Task: estimate the rSCAN result for Li2In (space group I4/mmm).
Answer: electronic density of states near the Fermi level (within about 0.2 eV) 0.235 states/eV per atom and mean Fermi speed 10.86 10⁵ m/s

Task: estimate the HSE06+D3(BJ) result for monoclinic Y2In2Se5S (space group Cm).
Answer: mean atomic volume 26.9 A^3/atom

Q: What does GGA-PBEsol give for rhombohedral In3AlPAs3 (space group R3m) (-1.5% uniaxial strain along [1-100]) (remark: without LO-TO splitting)?
A: The highest-frequency Γ mode without LO–TO splitting is 357 cm-1.

Task: estimate the r²SCAN result for CaCo2GeP (space group I4mm).
Answer: mean atomic volume 14.8 A^3/atom

Task: estimate the rVV10 result for TiZr3SeTe7 (space group Pm).
Answer: mean atomic volume 29.9 A^3/atom

Q: What does r²SCAN give for cubic Ru2AlSi (space group Fm-3m) (+1% uniaxial strain along [110], other dimensions held)?
A: The lowest zone-center optical phonon frequency (negative if imaginary) is 196.8 cm-1.

Q: What does r²SCAN give for trigonal WRe3S6Te2 (space group P3m1)?
A: The electronic density of states near the Fermi level (within about 0.4 eV) is 0.495 states/eV per atom, the spin polarization near the Fermi level is 19.03 % and the highest spin magnetic moment among all atomic sites is 0.568 Bohr magnetons.

Task: estimate the LDA result for cubic Y2Sc6O (space group Fm-3m) (remark: doubtful: it includes the strain energy of another functional's geometry).
Answer: formation enthalpy -0.71 eV atom⁻¹

Task: estimate the r²SCAN result for GaAl3AsSb3 (space group R3m) (+1.5% uniaxial strain along [1-100]).
Answer: mean atomic volume 27.8 A^3/atom

Task: estimate the LDA result for Sn2TeSe2S4 (space group C2) (remark: doubtful: it includes the strain energy of another functional's geometry).
Answer: ΔE_mix vs. P-31m Sn2TeS6 and P-31m Sn2TeSe6 2.435 meV atom⁻¹

Task: estimate the BEEF-vdW result for orthorhombic Zr2PdSi2 (space group Immm).
Answer: mean atomic volume 17.2 A^3/atom

Q: What does r²SCAN give for hexagonal HfNbCSn (space group P-6m2) (on the lattice of VNbCSn)?
A: The calculated Eg is 0.00 eV.

Q: What does N12 give for cubic CaLuZn4 (space group F-43m)?
A: The electronic density of states near the Fermi level (within about 0.2 eV) is 0.426 states/eV per atom.

Task: estimate the r²SCAN result for orthorhombic Sc4YN5 (space group Immm) (remark: doubtful).
Answer: electron band mass 0.23 mₑ

Task: estimate the GFN1-xTB (tight binding) result for Ga2Al4P5As (space group P3m1).
Answer: bulk modulus 64 GPa

Q: What does GGA-PBEsol give for rock-salt InAs (space group Fm-3m) (-4.5% uniaxial strain along [110], other dimensions held)?
A: The lowest zone-center optical phonon frequency (negative if imaginary) is 111.3 cm-1.

Q: What does GGA-PBEsol give for hexagonal HfSiC2 (space group P6_3mc) (at 7.5 GPa) (remark: without LO-TO splitting)?
A: The highest-frequency Γ mode without LO–TO splitting is 875 cm-1.

Task: estimate the r2SCAN+rVV10 result for rhombohedral Ti2GeO (space group R3m).
Answer: mean atomic volume 12.6 A^3/atom

Q: What does SevenNet-l3i5 (machine-learned potential) give for monoclinic MnCuP4 (space group P2/m)?
A: The lowest zone-center optical phonon frequency (negative if imaginary) is 100.1 cm-1.

Task: estimate the GGA-PBEsol result for tetragonal Sr3Sc2O6 (space group I4/mmm).
Answer: lowest zone-center optical phonon frequency (negative if imaginary) 63.32 cm-1, ⟨ε∞⟩ 4.093, mean long-wavelength refractive index 2.023 and extraordinary minus ordinary refractive index -0.012

Task: estimate the DD-r2SCANH result for cubic Cs2KMoCl6 (space group Fm-3m).
Answer: net magnetization 0.30 μ_B/atom

Q: What does r2SCAN+D3(BJ) give for AuNCO (space group Cmcm)?
A: The formation enthalpy is 0.38 eV atom⁻¹.

Task: estimate the PET-OMAD-S (machine-learned potential) result for BaCuAs (space group P63/mmc) (remark: without LO-TO splitting).
Answer: highest-frequency Γ mode without LO–TO splitting 183 cm-1

Task: estimate the HSE12 result for monoclinic TaNbWMo3 (space group Pm).
Answer: calculated Eg 0.00 eV

Task: estimate the HSE result for rhombohedral Al5P3AsSb (space group R3m) (remark: doubtful: it includes the strain energy of another functional's geometry).
Answer: formation enthalpy -0.57 eV atom⁻¹

Q: What does r²SCAN give for Zr8CuRuRh2 (space group I4/mmm)?
A: The mean atomic volume is 19.2 A^3/atom.

Q: What does r²SCAN give for tetragonal Fe2CrCSn (space group P4/mmm) (+1.5% uniaxial strain along [001])?
A: The lowest zone-center optical phonon frequency (negative if imaginary) is 144.2 cm-1.

Q: What does r2SCAN0 give for rhombohedral ScNaS2 (space group R-3m)?
A: The calculated Eg is 3.71 eV.

Q: What does HSE give for rhombohedral PbB2HfSe6 (space group R-3)?
A: The crystal density is 5.754 g/cc, the average nearest-neighbor distance is 2.133 Å, the lattice constant a is 6.472 Å, the c-axis length is 21.03 Å and the average distance from the Se site to the atoms in its nearest-neighbour shell is 1.947 Å.

Q: What does HSE12s give for cubic ZrPdAgSn (space group F-43m)?
A: The elastic constant C44 is 66.76 GPa and the polycrystalline Poisson's ratio ν (Hill average) is 0.413.

Q: What does GGA-PBEsol give for pyrite-type magnesium ditelluride?
A: The formation enthalpy is -0.57 eV atom⁻¹.

Task: estimate the SCAN+rVV10 result for hexagonal BaIn2P2 (space group P6_3/mmc).
Answer: calculated Eg 0.44 eV